Pd₃Pt₄ (No. 71) was studied in EAM (force field), where its atomic volume equals 15 Å^3/atom.